Computed values

LDA predicts that titanium(II) chloride (R3m) has a me* of 1.25 m_e.
r2SCAN gives Bi2AuCa (P4/nmm) a mean density of states in a window of roughly ±0.4 eV centred on EF of 0.518 states/eV per atom.
HSE06+D3(BJ) predicts that a sheet of Sn5S8Se2 (C2/m) (2 layers) (remark: doubtful) has a me* of 0.39 m_e.
PBEsol predicts that BaH2TeO2F4 (Pmn21) has a volume per atom of 13.3 Å³/atom.
vdW-DF-cx gives a neutral Rh vacancy in BaIrRhSi2 (I-4m2) (25-atom cell, from the pure elements) (remark: doubtful: it includes the strain energy of another functional's geometry) a defect formation enthalpy ΔHf of 2.34 eV.
PBEsol gives MoW5Ta6 (010) (Immm) (6.8 Å thick) a calculated VBM–CBM gap of 0.00 eV.
HSE06 gives MnCs2F2Cl4 (100) (I4/mmm) (10.3 Å thick) a magnetic moment of 0.33 μ_B/atom.
optB88-vdW gives the (10-10) surface of Ca3ZnAl3Ge2 (P-62m) (18.1 Å film) an electron work function of 2.95 eV.
BEEF-vdW gives Ag3Ca3PSb2 (P-62m) a volume per atom of 24.4 Å³/atom.
r2SCAN predicts that a neutral Pd vacancy (V_Pd) (site 4 of 5) in ZnPd14Nb (P4/mmm) (periodic cell with 32 atoms) has a mean density of states in a window of roughly ±0.4 eV centred on EF of 0.893 states/eV per atom.
HSE06 predicts that Ga4InSb5 (100) (I-4) (4.9 Å thick) has a surface formation energy of 0.78 J m-2.
r2SCAN predicts that Ce substituting for La in CaLa2Cu3 (P4/mmm) (1 in 8) has a ΔE_sub of 0.26 eV.